formula & space group & method & E$_{form}$ [eV atom⁻¹] \\
\hline
MgHgSeTe & Pmm2 & DFT-PBEsol & -0.58 \\